PET-OMat-S (machine-learned potential) gives trigonal Al2NP (space group P3m1, No. 156) a bulk modulus of 113 GPa. DFT (PBEsol) gives monoclinic ordered W0.5Mo0.5InAs (space group C2/m, No. 12) an a of 9.897 Å, a unit-cell edge length b of 3.330 Å, a unit cell dimension c of 6.774 Å, a crystallographic density D_x of 10.39 g/cm³, an average nearest-neighbour interatomic distance of 2.715 Å and a conventional-cell β of 109.4 °. DFT (r2SCAN) predicts that Mg2SnSiN4 (space group Pm) has an excess enthalpy over a mechanical mixture of P3m1 MgSiN2 and P3m1 MgSnN2 of -5.318 meV/atom. DFT-LDA predicts that neutral aluminum on the scandium site (site 3 of 3) in hexagonal ordered Sc0.625Al0.375N (space group P-6m2, No. 187) (48-atom cell, from the pure elements) (remark: doubtful: it includes the strain energy of another functional's geometry) has a formation energy of 1.1 eV. DFT (PBEsol) gives monoclinic AlGaBN3 (space group Pm, No. 6) a crystallographic density D_x of 4.559 g/cm³, an average nearest-neighbour interatomic distance of 1.719 Å, a mean interatomic distance between boron and its 4 nearest neighbouring atoms of 1.663 Å and a mean interatomic distance between gallium and its 4 nearest neighbouring atoms of 1.924 Å. WC gives the (11-20) surface plane of hexagonal ordered Hf0.5Zr0.5N (space group P-6m2, No. 187) (7.9 Å film) a workfunction of 3.2 eV. DFT (r2SCAN) gives the (010) surface plane of orthorhombic tin silicide (SnSi5) (space group Imm2, No. 44) (5.9 Å film, hydrogen-capped) an ionisation energy of 4.5 eV. DFT (PBEsol) predicts that the (11-20) surface plane of CuPt-ordered GaAs0.5Sb0.5 (space group R3m, No. 160) (4.2 Å film) has an average nearest-neighbour interatomic distance of 2.460 Å, a film thickness (nucleus to nucleus) of 2.903 Å and a minimum atomic pair distance r_min of 2.404 Å. DFT (r2SCAN) predicts that orthorhombic hafnium molybdenum arsenide (HfMoAs2) (space group Imm2, No. 44) has a computed energy gap of 0.0 eV. DFT-LDA gives a sheet of rhombohedral graphite (C) (space group R-3m) (3 layers) a cleavage energy of 0.2 J/m². DFT (PBEsol) gives neutral phosphorus on the arsenic site (next to 3 Al and 1 In) in trigonal InAl2As2P (space group P3m1, No. 156) (54-atom cell, from the pure elements) a formation energy of -0.1 eV. r²SCAN+SOC predicts that Mg3Sc (space group Pm-3m) has a density of states N(E) averaged over approximately E_F ± 0.4 eV of 0.794 states/eV per atom.